Cu2BaP4 (I4/mmm) by MACE-MPA-0 (machine-learned potential) (remark: without LO-TO splitting) => top zone-centre optical mode 313 cm⁻¹
RuZrTe (F-43m), under uniaxial strain of +2.4% in the [111] direction by PET-OMat-S (machine-learned potential) => atomic volume 21.2 Å3/atom